Simulation summary

LuScO3 [P63cm] / DFT (r2SCAN) / smallest energy separation to the next band among states near the valence band maximum 0.03 eV / mh* along the lightest direction 2.31 m_0 / hole effective mass in the heaviest direction 5.79 m_0 / magnitude of the exchange splitting of the valence band edge 0.00 eV / energy separation to the next band at the valence band maximum 0.11 eV